We ran hybrid DFT (HSE06) on a vanadium substitutional on Hf in hafnon (HfSiO₄) (charge 0, spin 1/2, about D2d symmetry, nucleus: Si with 4 O at 1.63 Å, 3.55 Å from the atom with the most spin, mean of 4 alike) (remark: the isotropic part lacks core polarization) and found that its principal ²⁹Si hyperfine value (smallest in size) is 1.11 MHz, its principal ²⁹Si hyperfine value (middle in size) is 1.29 MHz and its principal ²⁹Si hyperfine value (largest in size) is 1.79 MHz.

We ran hybrid DFT (HSE06) on Ga on Si's site next to Se on Si's site in diamond cubic Si (space group Fd-3m) (charge 0, spin 1/2, about C3v symmetry, nucleus: Si with 3 Si at 2.34 Å and 1 Se at 2.49 Å, with the most spin, mean of 3 alike) (remark: probably depends on the cell's size; the isotropic part lacks core polarization) and found that its principal ²⁹Si hyperfine value (smallest in size) is -13.9 MHz, its principal ²⁹Si hyperfine value (middle in size) is -14.0 MHz and its principal ²⁹Si hyperfine value (largest in size) is -48.7 MHz.

When Si_Y in cubic Y₂O₃ (charge 0, spin 1/2, on the Y site with 6 O at a mean 2.28 Å, about C1 symmetry, nucleus: Si with 4 O at 1.66 to 1.69 Å, part of the defect, 3.77 Å from the atom with the most spin) is calculated with hybrid DFT (HSE06) (remark: this charge is never the stable one; the isotropic part lacks core polarization), the principal ²⁹Si hyperfine value (smallest in size) is -22.9 MHz, the principal ²⁹Si hyperfine value (middle in size) is -23.1 MHz and the principal ²⁹Si hyperfine value (largest in size) is -25.3 MHz.

When the (Ga_Si + Zr_Si) complex in quartz (SiO₂) (space group P3₂21, #154) (charge 0, spin 1/2, about C1 symmetry, nucleus: Si with 4 O at 1.61 to 1.63 Å, 3.21 Å from the atom with the most spin) is calculated with hybrid DFT (HSE06) (remark: HSE06, which gave the structure, may spread the hole too far; the isotropic part lacks core polarization), the principal ²⁹Si hyperfine value (smallest in size) is -0.37 MHz, the principal ²⁹Si hyperfine value (middle in size) is 0.85 MHz and the principal ²⁹Si hyperfine value (largest in size) is 0.88 MHz.